DFT results

- α-cristobalite SiO2(101) at 4.9 NH2/nm², etch step (*O)2Si(OH)2 + H2O(g) + H2O(g) → (*O)Si(OH)3 + *OH + H2O(g) (H2O breaking the Si-O back bond, with a second H2O as the proton's relay; once the site has reacted with 1 H2O), 1.63 nm² supercell: r2SCAN+rVV10 (remark: the surface is metastable, as it has a lower form) final-state length of the newly formed Si–O bond 1.65 angstrom, final-state length of the newly formed O–H bond 0.96 angstrom